{"compound": "monoclinic MnPtSe4", "space_group": "C2/m", "method": "r²SCAN+rVV10", "E_f [eV per atom]": -0.54}
{"compound": "tetragonal IrRh2Sc", "space_group": "P4/mmm", "method": "RPA@r²SCAN", "E_f [eV per atom]": -0.61}
{"compound": "C3H20N4O10", "space_group": "Fmm2", "method": "r²SCAN+rVV10", "E_f [eV per atom]": -0.92}
{"compound": "Zr2PdAu3Al2", "space_group": "P3m1", "method": "DFT (PBEsol)", "E_f [eV per atom]": -0.68}
{"compound": "tetragonal BaFeLaNbO6", "space_group": "I-4", "method": "SCAN+rVV10", "E_f [eV per atom]": -3.06}
{"compound": "tetragonal Al2NiTi", "space_group": "P4/mmm", "method": "hybrid DFT (HSE06)", "remark": "doubtful: it includes the strain energy of another functional's geometry", "E_f [eV per atom]": -0.62}
{"compound": "rhombohedral AlH6Pr", "space_group": "R-3m", "method": "DFT (PBEsol)", "E_f [eV per atom]": -0.35}
{"compound": "monoclinic Cd6S2Se3Te", "space_group": "Pm", "method": "DFT (r2SCAN)", "E_f [eV per atom]": -0.72}